PET-OMAD-S+D3(BJ) (machine-learned potential) predicts that Mo<sub>2</sub>S<sub>2</sub>SeTe [Cm] ((100)-plane biaxial strain: -1%) has a lowest optical phonon at the zone centre (negative if imaginary) of 118.9 cm⁻¹.
DFT-r2SCAN gives Ag<sub>3</sub>NiAl<sub>4</sub> [P4/mmm] a lowest optical phonon at the zone centre (negative if imaginary) of 44.70 cm⁻¹.
DFT (LDA) gives TiMoS<sub>2</sub>Se<sub>2</sub> [P-6m2] a lowest optical phonon at the zone centre (negative if imaginary) of 30.69 cm⁻¹.
DFT-PBEsol gives LaLuY<sub>2</sub>O<sub>6</sub> [Pm] (+0.5% strain applied along the [100] axis) a lowest optical phonon at the zone centre (negative if imaginary) of 80.66 cm⁻¹, a mean electronic relative permittivity of 4.645 and a long-wavelength refractive index (mean over directions) of 2.155.
PET-OMat-S (machine-learned potential) gives YTi2Mn3 [P4/mmm] a lowest optical phonon at the zone centre (negative if imaginary) of 83.11 cm⁻¹.
DFT-PBEsol gives Ba<sub>2</sub>Mg<sub>2</sub>O<sub>2</sub>SeTe [P3m1] a lowest optical phonon at the zone centre (negative if imaginary) of 47.90 cm⁻¹, a mean electronic relative permittivity of 4.774, a long-wavelength refractive index (mean over directions) of 2.185 and a birefringence (extraordinary less ordinary index) of -0.140.
HISS gives Fr<sub>4</sub>Na<sub>4</sub>Te<sub>3</sub>Se [I4mm] (+3% strain applied along the [110] axis) a lowest optical phonon at the zone centre (negative if imaginary) of 26.02 cm⁻¹.
DFT-HSE06 predicts that SrPbWMoO<sub>8</sub> [I-4] has a lowest optical phonon at the zone centre (negative if imaginary) of 57.26 cm⁻¹.
DFT-PBEsol predicts that Na2Zn2PAs [P-6m2] has a lowest optical phonon at the zone centre (negative if imaginary) of 52.84 cm⁻¹.
DFT-r2SCAN gives K<sub>2</sub>Ca<sub>2</sub>BiAs [P4mm] ((001)-plane biaxial strain: -0.75%) a lowest optical phonon at the zone centre (negative if imaginary) of 46.23 cm⁻¹, a mean electronic relative permittivity of 5.705 and a long-wavelength refractive index (mean over directions) of 2.388.
DFT-r2SCAN gives CoPt<sub>8</sub> [I4/mmm] ((001)-plane biaxial strain: -0.75%) a lowest optical phonon at the zone centre (negative if imaginary) of 91.69 cm⁻¹.
DFT-HSE06 gives Y<sub>2</sub>PdSn [Amm2] a lowest optical phonon at the zone centre (negative if imaginary) of 77.37 cm⁻¹.